{"compound": "bismuth tellurium iodide", "system": "sheet, biaxial in-plane strain ε = +2%", "method": "BLYP", "remark": "doubtful", "electron affinity [eV]": 4.6}